compound  space group  system  functional  remark  result
sphalerite zinc selenide  -  As_{Se} defect, total magnetic moment 0 μB for q = +1 and 1 μB for q = 0  HSE06  -  configuration-coordinate difference ΔQ between the q = +1 and q = 0 equilibrium geometries 12.83 amu^½ Å; peak atomic displacement for the +1/0 charge-state pair 0.77 Å
monoclinic hafnia  -  Ba_{Hf}–Ta_{Hf} center, total magnetic moment 1 μB for q = -2 and 2 μB for q = -3  r²SCAN  the spin is unsure; the pair isn't bound at some charges; one charge would lose its carrier to a band  configuration-coordinate difference ΔQ between the q = -2 and q = -3 equilibrium geometries 1.73 amu^½ Å; peak atomic displacement for the -2/-3 charge-state pair 0.09 Å
ordered Hf0.5Zr0.5O2  Pc  Al_{Zr} defect, total magnetic moment 2 μB for q = +1 and 1 μB for q = 0  HISS  the same atoms are lower as another defect  configuration-coordinate difference ΔQ between the q = +1 and q = 0 equilibrium geometries 3.35 amu^½ Å; peak atomic displacement for the +1/0 charge-state pair 0.18 Å
β-Si3N4  P63/m  Ge on Si's site next to interstitial H, net spin 1 μB at charge 0 and 0 μB at charge -1  r²SCAN  it has rearranged away from the named sites; one charge is never the lowest (negative U)  configuration-coordinate difference ΔQ between the q = 0 and q = -1 equilibrium geometries 2.45 amu^½ Å; peak atomic displacement for the 0/-1 charge-state pair 0.27 Å